| Formula | Functional | Remark | Hopping barrier along the step's foot [eV] | Barrier for descending the step by a hop, from its upper edge [eV] | Barrier for descending the step by exchange, from its upper edge [eV] |
|---|---|---|---|---|---|
| single Hf adatom at a type-A step edge (square microfacet) of Ti(0001) | RPBE | the same calculation in r2SCAN+rVV10 missed its lab check on barriers | 0.462 | 1.473 | 0.504 |